{"formula": "B2 FeCo", "sg": "Pm-3m, no. 221", "case": "neutral cobalt vacancy, Co-rich", "xc": "r2SCAN", "formation enthalpy [eV]": 2.01}
{"formula": "Mg4 Se5 Zn1", "sg": "P21, no. 4", "case": "neutral zinc vacancy, Zn-rich", "xc": "r2SCAN", "formation enthalpy [eV]": 4.40}
{"formula": "Cu3 Ga2 Pd4", "sg": "P-3m1, no. 164", "case": "neutral gallium vacancy, Ga-rich", "xc": "r2SCAN", "formation enthalpy [eV]": 2.20}
{"formula": "Ga1 In1 O6 Zn3", "sg": "R3m, no. 160", "case": "neutral oxygen vacancy, O-rich", "xc": "r2SCAN", "formation enthalpy [eV]": 4.26}